Calculated properties

RbScTe₂ (#166) was studied in r²SCAN, where its net magnetic moment equals 0.00 μB/atom.